Calculations on Rh(hfac)(CO)2 adsorbed on Rh(211) (hfac: hexafluoroacetylacetonate) with optB88-vdW//rev-vdW-DF2 (remark: the same calculation in rev-vdW-DF2 missed its lab check) yield an adsorption energy E_ads (negative = bound) of -3.93 eV and a formation energy relative to Rh(s), CH₄(g), H₂O(g), HF(g) and H₂(g) of 9.65 eV.